Simulation summary

r²SCAN gives MgAgZn2 (P4/mmm) a resistivity times mean free path, ρλ (along c) of 9.074 10⁻¹⁶ Ω m².
r2SCAN+rVV10 predicts that Ag8SF6 (R-3) (+0.5% biaxial strain parallel to (10-10)) has an energy relative to the unstrained cell of 0.063 meV/atom and a mean in-plane stress, positive in tension of 0.126 GPa.
r²SCAN predicts that V2PdSi2 (Immm) (in the Ti2PdSi2 lattice) (remark: without LO-TO splitting) has a highest zone-center phonon of 476 cm⁻¹.
GGA-PBEsol predicts that LaIrSi (P4/nmm) has a shear modulus (Hill average) of 49.44 GPa, a Young's modulus (Hill average) of 122.3 GPa, an elastic constant C11 of 209.6 GPa, an elastic constant C12 of 88.47 GPa, an elastic constant C13 of 42.26 GPa and an elastic constant C33 of 66.81 GPa.